First-principles data

r²SCAN+rVV10 gives C14H12Br2S3 (space group No. 18) a ΔE_f of 0.00 eV atom⁻¹. r²SCAN+rVV10 predicts that Ag2SbTeSe2 (space group No. 36) has a crystal density of 5.79 g/cm³.